compound & case & method & remark & E(0/-1) − E$_{V}$ in terms of the 4H-SiC valence band edge [eV] \\
\hline
a Si dangling bond (backed by three C) with added O near the interface of SiO2 on the polar faces of 4H-SiC & 0.8 Å into the 4H-SiC from interface 1, the Si face, (0001), of 4H-SiC against SiO2 & HISS & one site in one model; a metastable level in HSE06; a lower structure may be missing; the passivant also bonds to other atoms; the same calculation in HSE06 missed its lab check & 0.76 \\